Task: estimate the DFT (r2SCAN) result for TiTa3C2As2 [P3m1].
Answer: permittivity at 633 nm (ε1) 0.67 and permittivity at 633 nm (ε2) 23

Task: estimate the r2SCAN+rVV10 result for F5Hg2Si [Cm, monoclinic].
Answer: permittivity at 633 nm (ε1) -0.38 and permittivity at 633 nm (ε2) 0.16

Task: estimate the DFT (r2SCAN) result for Ba2Ga3InZn4 [P-4m2, tetragonal].
Answer: permittivity at 633 nm (ε1) -0.31 and permittivity at 633 nm (ε2) 17

Q: What does DFT (r2SCAN) give for Au2PtSc [I4/mmm, tetragonal]?
A: The permittivity at 633 nm (ε1) is 15 and the permittivity at 633 nm (ε2) is 25.

Task: estimate the DFT (r2SCAN) result for Er3Ni6Si2 [Im-3m, cubic].
Answer: permittivity at 633 nm (ε1) -13 and permittivity at 633 nm (ε2) 29

Q: What does DFT (r2SCAN) give for Y2Ni3CuGe4 [P-4m2]?
A: The permittivity at 633 nm (ε1) is -3.3 and the permittivity at 633 nm (ε2) is 11.

Q: What does DFT (r2SCAN) give for AlMnPd6 [P4/mmm, tetragonal]?
A: The permittivity at 633 nm (ε1) is -1.1 and the permittivity at 633 nm (ε2) is 23.

Q: What does DFT (r2SCAN) give for CuInAl [P4/nmm]?
A: The permittivity at 633 nm (ε1) is 5.0 and the permittivity at 633 nm (ε2) is 17.